DFT results

With r2SCAN, we obtain for tetragonal LiAg5In2Al4Se12 [I-4, #82] an electron effective mass m* of 0.17 m₀.